Formula  Symmetry  System  Theory  Remark  Result
otherwise clean silicon (001)-(2×1) surface whose top atomic layer is germanium  -  reaction SiH2CH3* → SiH2* + CH3* (decomposition of an adsorbed fragment; the group's CH3 moves to a surface Ge atom that is two bonds from its site, and its Si atom bonds to a surface Ge atom that is two bonds from its site) at the two atoms of one dimer (Ge-SiH2CH3 and Ge-H), lateral cell area of 2.36 nm²  rev-vdW-DF2//r2SCAN+rVV10  not checked against measurements  ΔEr (product at best site found) 0.01 eV
Σ53 (6-41)[11-2] symmetric tilt grain boundary in fcc Ir  -  -  RPBE  the same calculation in r2SCAN missed its lab check  specific grain boundary energy 1.661 J/m²
clean MgO(100) surface  -  Si atom (bonded to 3 H and N; one of 2 alike) of intact adsorbed trisilylamine, 0.71 nm⁻² coverage  r2SCAN+rVV10  at best metastable, as a reacted form is lower  shortest Si-H bond distance 1.48 angstrom; longest Si–H bond 1.50 angstrom; d_Si-N 1.76 angstrom; height h above the top non-H atom of the adsorbate-free slab 2.9 angstrom
bare (110)-oriented tantalum surface  -  ordered monolayer of the carboxylic acid C5H10O2 (R-COOH → RCOO* + ½ H2, R = butyl), areal density 5.21 nm⁻², 2-molecule supercell  rev-vdW-DF2  a carboxylate has bent over, and binds through its carbon too  number of gauche dihedrals in the tail chains 0 per cell; average number of bonds formed with the substrate 5.5 per molecule; mean bond length between adsorbate O and surface Ta 2.21 angstrom; mean bond length between adsorbate C and surface Ta 2.51 angstrom
amorphous InGaZnO_x (In/Ga/Zn molar ratio 3/1/2)  -  O atom (bonded to 1 In, 1 Ga and 2 Zn at 1.88 to 2.38 Å), defect-free, melt-quenched sample 7  r2SCAN with semicore states  such values missed their lab check; a learned potential made the glass  C_Q(¹⁷O) 2.65 MHz
clean hexagonal La2O3(0001) surface  -  top La atom (originally bonded to 6 O) carrying 3 hfac (the surface has 3 H on its O atoms), A = 1.20 nm² per surface cell  r2SCAN+rVV10  a state may be metastable; crowded by its periodic images  La Bader charge 2.17 e; total Bader charge of the ligands -2.68 e; outward displacement of the La atom 0.41 angstrom; shortest lanthanum–surface bond length 2.31 angstrom; number of remaining La–surface bonds 4
o-hafnia  Pca21  Si-Si pair (Si_Hf–Si_Hf), charge 0, C1 symmetry, local vibrational mode: the highest of 2 found about its light atoms, mostly of atoms other than the defect's Si and Si  DFT-r2SCAN  its lab check passed, but had no case like this  harmonic isotope shift for ²⁸Si → ³⁰Si at both Si atoms of the defect -1.2 cm-1; harmonic wavenumber shift Δν for ¹⁸O-for-¹⁶O substitution at one oxygen atom 1.72 Å from the defect's silicon -25.6 cm-1
bare (010) surface of NiSi (space group Pnma, b < a and b < c)  -  F atom (bonded to Si of the surface) of reacted CF2 (split into CF (on Ni and Si) and F (on Si)), 0.89 nm⁻² coverage  r2SCAN ΔSCF on r2SCAN+rVV10 geometries  not checked against measurements; the thin slab distorts; the surface is metastable, as it has a lower form; other products may be lower  ΔEB(F 1s) relative to C-bonded F in CF2 gas with the surface's pre-adsorption work function added -5.81 eV; F 1s initial-state shift vs. C-bound F in CF2(g), adsorbate-free surface work function added -2.41 eV; electronic relaxation part of the work-function-corrected fluorine 1s XPS shift vs. F attached to C in CF2 vapour (Φ of the adsorbate-free surface added) -3.40 eV
wurtzite ZnO doped with 33.3% Mg on the cation sites  -  (0001) film, biaxial strain ε = +3%, one Zn32Mg16O48 quasirandom cell, lowest-lying unconstrained +P to −P path found, 48 f.u.  r2SCAN+rVV10  -  volume per cation at the transition state 23.43 Å^3; lattice parameter ratio c/a of the transition-state structure 1.457; theoretical energy gap (at the transition state) 2.12 eV
polar orthorhombic (Pca21) ZrO2  -  (001) thin film, +2% biaxial misfit strain, collective polarization reversal with the roles of the polar and spacer layers interchanged  HSE06 on r2SCAN+rVV10 geometries  -  theoretical energy gap (at the transition state) 5.77 eV
germanium  -  Cu interstitial, charge state +1  DFT-HSE06  rough, as it relaxed to another structure than r2SCAN's; that move may be an artifact of one k-point  nearest-neighbor Cu–Ge distance 2.51 angstrom; Cu–Ge distance (2nd to 4th nearest Ge atoms) 2.54 angstrom; Cu–Ge distance (5th to 7th nearest Ge atoms) 2.84 angstrom; Cu–Ge distance (8th to 10th nearest Ge atoms) 2.89 angstrom
Cu (111), bare  -  reaction SiH2I2 → SiH2I* + I* at a full inhibitor layer of butanethiol (bound by BuSH → C4H9S* + ½ H2; 6.1 per nm²), less one molecule per cell,, slab cell with a surface area of 1.48 nm²  rev-vdW-DF2//r2SCAN+rVV10  not checked against measurements  reaction energy before product desorption, relative to the separated reactants -0.29 eV